Simulation summary

| formula | symmetry | functional | density [g/cc] | mean NN distance [Å] | length of lattice vector a [Å] | length of lattice vector c [Å] | average distance from the Cu site to its 12 nearest neighbors [Å] |
|---|---|---|---|---|---|---|---|
| IrCu3 | R-3m, No. 166 | DFT (PBE) | 12.35 | 2.579 | 2.650 | 25.39 | 2.621 |